First-principles data

Pd3Au3Cu2 [Immm], (100) slab, film 3.9 angstroms in thickness / r²SCAN+SOC (remark: doubtful: it includes the strain energy of another functional's geometry) / surface energy: 1.61 J/m2
Zr3Se, thin (110)-oriented layer, thickness ≈ 8 Å / BLYP / computed electronic band gap: 0.00 eV